gaseous WCp⁺, quintet, cation of: (cyclopentadienyl)tungsten | B2GP-PLYP-D3(BJ)//ωB97X-D3(BJ) (remark: the singlet is spin-contaminated, so the true gap may differ much; a ground state's spin is unsure; the ion may have a lower form) | electronic energy of the singlet state with respect to the quintet state: 0.13 eV
gas-phase dissociation Y(tBu)Cl2⁺ → YCl2 + tBu⁺ | ωB97M-V//ωB97X-D3(BJ) (remark: not checked against measurements) | dissociation energy at 0 K: 1.89 eV
P63mc 4H-SiC with 1.56% substitution of C by B (7.6×10²⁰ cm⁻³), ordered neutral k-site dopants, 4 Si neighbors, undoped-host lattice (r2SCAN), site sym. 3m, w/o SOC | HSE06 on r2SCAN geometries (remark: not checked against measurements; another form is close in energy, and other methods may prefer it; its carriers are neither clearly free nor bound) | magnetic moment per dopant atom: 1 μ_B | magnetic moment of the boron atom: 0.15 μ_B | magnetic moment on the nearest neighbors of B: 0.10 μ_B
cyclohexa-1,3-diene on the Ru(10-11) surface, 1.59 nm² cell, chd: 1,3-cyclohexadiene | rev-vdW-DF2 (remark: not checked against measurements; lies above a mixture of thinner and denser layers in rev-vdW-DF2) | average binding energy per adsorbate at 3.2 per nm², with negative meaning bound: -2.02 eV
amorphous oxide with a metal composition of In:Ga:Zn = 1:3:2, O atom (bonded to 2 Ga and 2 Zn; to 1 In and 2 Zn without the defect; 2.82 Å from the defect) at interstitial H (charge -1; as H on metal; nearest metals In at 1.8 Å, Zn at 2.2 Å, Zn at 2.9 Å, Zn at 2.9 Å and Ga at 3.1 Å) | LAK on r2SCAN geometries (remark: such values missed their lab check; a learned potential made the glass; usually not the lowest form at this charge; includes a lasting rearrangement of the glass) | C_Q(¹⁷O): -2.54 MHz
C (space group Fd-3m, No. 227), Cl_C defect, charge state +1, free-carrier scattering neglected, defect concentration 1 × 10²⁰ cm⁻³ | PBEsol (partly with r2SCAN force constants) + T-matrix and Boltzmann transport (remark: the same calculation in r2SCAN missed its lab check on dopants that give free carriers; from a small supercell, whose images affect the defect strongly; the force constants are rough) | relative decrease in lattice thermal conductivity κL at room temperature: 80 % | increase in thermal resistivity at room temperature: 1.7 m K/kW
beta-Si3N4, Au_i defect, charge -2, spin 1/2, about Cs symmetry, nucleus: Si with 4 N at 1.69 to 1.75 Å, 3.17 Å from the atom with the most spin, mean of 2 alike | PBEsol on HSE06 geometries (remark: this charge is never the stable one; the isotropic part lacks core polarization) | isotropic hyperfine constant a(²⁹Si): -60.8 MHz | anisotropic ²⁹Si hyperfine constant b (A∥ = a + 2b): -2.81 MHz
amorphous In-Ga-O with In:Ga = 2:1, O atom (bonded to 3 In and 1 Ga; 2.76 Å from the defect) at an O vacancy (charge 0; the missing O was bonded to 1 In and 2 Ga; nearest metals Ga at 2.0 Å, In at 2.1 Å, Ga at 2.3 Å, In at 2.4 Å and In at 3.2 Å) | HSE06 on r2SCAN geometries (remark: such values missed their lab check; a learned potential made the glass; the sign means little, as η is near 1) | C_Q(¹⁷O): 3.05 MHz
BaAl2Si2 (space group Pnma, No. 62), r2SCAN cell and atomic positions, with c > a > b | HSE06 + Boltzmann transport with a constant relaxation time (remark: the same calculation in r2SCAN missed its lab check on Hall coefficients for a constant mean free path; its Fermi surface is small, so slight doping could change this greatly; the mean Hall coefficient's sign depends on the scattering that is assumed; so anisotropic that a polycrystal's value can lie far from the mean) | normal Hall coefficient at 295 K (low field along a, negative for n-type conduction): 14.9 ×10⁻¹⁰ m³/C | weak-field ordinary Hall coefficient at 295 K with the magnetic field along the b axis: -78.6 ×10⁻¹⁰ m³/C | ordinary part of the weak-field Hall coefficient at 295 K for H//c (RH < 0 if electron-like): -290 ×10⁻¹⁰ m³/C | ordinary RH at 295 K (low-field limit, directional average, negative if electron-like): -118 ×10⁻¹⁰ m³/C
an isolated pair of neutral Mg and W atoms, lowest electronic state found, relative to the separate atoms | scalar-relativistic LDA (remark: not checked against measurements) | energy relative to the separated atoms at R = 0.6 Å: 696.8 eV | energy relative to the separated atoms at R = 0.7 Å: 404.0 eV | energy relative to the separated atoms at R = 0.8 Å: 250.4 eV
H interstitial in amorphous In2O3, per-site values, averaged | HISS (remark: a learned potential made the glass; not checked against measurements; in r2SCAN it would probably ionise first at some sites; a larger cell would probably lower r2SCAN's barrier at some sites) | lowest Em for one H jump from metal to metal, charge -1: 0.83 eV
a-Al2O3 with OH coverage of 7.2 nm⁻², C atom (bonded to 2 H, O and C) of intact adsorbed EtOH, surface coverage 0.90 nm⁻² | r2SCAN ΔSCF on r2SCAN+rVV10 geometries (remark: one small patch, and a learned potential made the glass; the surface is metastable, as it has a lower form) | carbon 1s ionisation energy referred to the adsorbate-free surface's vacuum level after calibration against a single measured line: 292.65 eV
reaction Rh(CH2CHCH2)3(g) + AlCl3(g) + 3 H2(g) → RhAl(s) + 3 CH3CHCH2(g) + 3 HCl(g) | r2SCAN+rVV10//rev-vdW-DF2 (remark: this method missed its lab check, putting depositions too far uphill) | ΔEel for the reaction: -1.17 eV | reaction Gibbs energy at 200 °C with all gaseous species at partial pressures of 1 bar: -2.11 eV | reaction Gibbs energy at 300 °C with all gaseous species at partial pressures of 1 bar: -2.35 eV | reaction Gibbs energy at 400 °C with all gaseous species at partial pressures of 1 bar: -2.58 eV
bare TiN(100), reaction [C5H4N]* + MoO2Cl2 → Cl* + [C5H4N]MoO2Cl* at a full inhibitor layer of pyridine (bound by pyridine → C5H4N* + ½ H2; 4.5 per nm²), 1.78 nm² cell | rev-vdW-DF2//r2SCAN+rVV10 (remark: not checked against measurements; from a constrained structure, not a true saddle; the top may be a constrained point on the way into the layer) | ETS relative to the separated reactants: 1.35 eV
amorphous SiO2 with 4.1×10¹⁴ OH/cm², reaction SiMe3(NHSiMe3) → hmds* + H* (by N-H scission, opening one of the surface's Si-O bonds; SiMe3(NHSiMe3) = hexamethyldisilazane), 1.45 nm² supercell, gas pressure 10 Pa | transition-state theory on HSE06-D3(BJ)//r2SCAN+rVV10 (remark: r2SCAN+rVV10 missed its lab check on sticking probabilities; one patch of a glass that a learned potential made; the adsorbed and transition states count from slightly different forms of the surface; the product can fall back, so it assumes a further step that takes 1 s; the slab has a lower form; with estimated vibrations) | log10(r_net / s⁻¹) per site at 150 °C, competing reactions neglected: -9.5 | log10(r_net / s⁻¹) per site at 250 °C, competing reactions neglected: -10.7 | log10(r_net / s⁻¹) per site at 350 °C, competing reactions neglected: -11.6 | log10(r_net / s⁻¹) per site at 450 °C, competing reactions neglected: -12.3
MoF6 precursor or reactant on an unpassivated monoclinic HfO2(-111) surface, not dissociated, surface concentration 0.76E14 cm-2 | r2SCAN+rVV10 (remark: at best metastable, as a reacted form is lower in r2SCAN+rVV10) | adsorption-induced deformation energy of the surface: 1.46 eV | adsorbate strain energy (distortion/interaction analysis): 3.23 eV | interaction energy between the deformed adsorbate and the deformed surface: -7.50 eV | change in nonlocal dispersion energy on adsorption: -0.49 eV
HCHO(ads) → CH2(ads) + O(ads) on Si-terminated Mo5Si3(110) | rev-vdW-DF2 (remark: not checked against measurements) | reaction energy relative to isolated adsorbed species, without coadsorbate interactions: -0.98 eV
gaseous MoO2ClBr, name: bromochlorodioxomolybdenum | ωB97X-D3(BJ) | Hirshfeld charge on Mo: 0.86 e | partial charge per O atom (Hirshfeld): -0.29 e | Hirshfeld charge on Cl: -0.15 e | Hirshfeld charge on Br: -0.12 e
zinc-blende GaAs, nearest-neighbor V_As–H_i pair, ground-state configuration in each charge state | DFT-HSE06 (remark: it may have changed its form) | formation energy shift for q = 0 under -2% in-plane biaxial strain on (001), energetically preferred orientation: -473 meV
the gas-phase dissociation IrCp(CO)(py) → IrCp(CO) + pyridine, py: pyridine | B2GP-PLYP-D3(BJ)//ωB97X-D3(BJ) (remark: not checked against measurements; a ground state's spin is unsure) | energy required to break the bond at T = 0 K: 2.13 eV
CuAl2 (space group I4/mcm, No. 140), Mn_Al defect, chemical potentials bounded by the elemental phases or spontaneous vacancy formation, competing compounds not considered | RPBE on r2SCAN geometries (remark: not checked against measurements) | defect formation energy of dissolved Mn, Cu-rich chemical potentials, bulk Mn reference: 0.21 eV | defect formation energy of dissolved Mn, Al-rich chemical potentials, bulk Mn reference: 0.43 eV
rutile GeO2 (space group P4_2/mnm, No. 136), Sn_Ge defect, isotropic average, with 1e20 neutral defects per cm³ | PBEsol (partly with r2SCAN force constants) + T-matrix and Boltzmann transport (remark: the same calculation in r2SCAN missed its lab check) | lattice thermal conductivity κL at room temperature in the mass-only approximation for defect scattering: 41.5 W m⁻¹ K⁻¹ | phonon thermal conductivity at room temperature with defect-induced force-constant changes but no mass difference: 42.0 W m⁻¹ K⁻¹
elementary step CHNH* → CNH* + H* on the Si-terminated (210) surface of HfSi (cell with b < c < a) | rev-vdW-DF2 (remark: this method missed its lab check) | reaction barrier measured from the adsorbed reactant: 0.86 eV
short-circuited MIM structure (insulator: wurtzite AlN(0001), electrodes: MoSi2(110)), 8 cation planes thick, tetragonal MoSi2 strained to fit the film, abrupt single-domain model | TASK on r2SCAN+rVV10 geometries (remark: not checked against measurements; an electrode reconstructed) | out-of-plane electric field E_film (negative if opposed to the polarization P): -0.5 MV/cm
gaseous CH2FCH=CH2⁺, doublet, cation of: 3-fluoropropene | ωB97X-D3(BJ) | lowest net Hirshfeld charge on any CH2 fragment: 0.33 e | highest Hirshfeld charge on any CH2 group: 0.43 e | q_Hirshfeld(CH group): 0.28 e | Hirshfeld charge on F: -0.04 e | lowest net spin Nα − Nβ on one CH2 group (Hirshfeld partitioning): 0.13 | highest Hirshfeld spin population among the CH2 groups: 0.53
RuAl (space group Pm-3m, No. 221), Ar bound to the Ru vacancy, Ar with 8 Al and 6 Ru neighbors, including vacancy formation, chemical potentials from gaseous Ar and pure Ru | RPBE on rescaled r2SCAN geometries (remark: not checked against measurements) | solution energy without ZPE correction: 7.51 eV | ZPE-corrected solution energy (ZPE from r2SCAN): 7.54 eV
layer of C adatoms on the Si-terminated (112) surface of tetragonal MoSi2, surface cell area 1.24 nm² | optB88-vdW//rev-vdW-DF2 (remark: not checked against measurements; the surface itself rearranges; may be far too high, as forms that rebuild the surface were set aside) | average formation energy per adsorbate with respect to CH4 and H2 gases, 7.3 adsorbates/nm²: 2.26 eV | average formation energy per adsorbate with respect to CH4 and H2 gases, 8.9 adsorbates/nm²: 2.33 eV
amorphous oxide with a metal composition of In:Ga:Zn = 3:1:1, Zn atom (bonded to 4 O at 1.90 to 2.04 Å), defect-free, melt-quenched sample 1 | r2SCAN with semicore states (remark: such values missed their lab check; a learned potential made the glass) | ⁶⁷Zn NQCC (C_Q): 28.5 MHz
the gas-phase reaction AlCl3 + NH3 → AlCl2(NH2) + HCl | PBE0-D3(BJ) (remark: not checked against measurements) | enthalpy change of the reaction at 298 K: 52.4 kJ mol⁻¹ | reaction entropy at 298 K and 1 bar: 4 J/(mol K)
excess Cu atom in non-crystalline Ta2O5, midgap Fermi level | PBEsol on r2SCAN geometries (remark: not checked against measurements; a learned potential made the glass) | minimum-energy charge state q: 1 e
wurtzite GaN, Au_Ga defect, defect density 1e20 cm-3, +1 charge state, 3 unpaired spins, 300 K, BTE-RTA, electron-phonon scattering not included | PBEsol (partly with r2SCAN force constants) + T-matrix and Boltzmann transport (remark: the same calculation in r2SCAN missed its lab check on dopants that give free carriers; the defect's scattering is probably a little low; leaves out scattering by the defect's spin or reorientation; from a small supercell, whose images affect the defect strongly) | 50% accumulation frequency of the lattice thermal conductivity: 3.4 THz | phonon MFP Λ at κ_cum/κL = 50%: 140 nm
a-InGaZnO4 model prepared by cooling at 270 K/ps, In atom (neighbours O at 2.04, 2.08, 2.08 and 2.09 Å; nearest metal In at 3.12 Å; 2.55 Å from the defect) at interstitial H (charge +1; as a hydroxyl; nearest metals Zn at 2.4 Å, In at 2.6 Å, Ga at 2.6 Å, In at 2.8 Å and In at 2.9 Å) | LAK ΔSCF on r2SCAN geometries (remark: not checked against measurements; a learned potential made the glass; without the cell's charged background, about 0.2 eV higher per unit of positive charge) | ΔBE(In 3d) relative to the In mean in the defect-free film: 0.46 eV